Computed values

Q: What does HSE06 on r²SCAN geometries give for a single Al interstitial in densified amorphous SiO2 (net charge 0, mean of per-cell minimum-energy sites) (remark: not checked against measurements; the glass is a bond-switching model)?
A: The E_sol (ref. free Al atom) is -1.46 eV.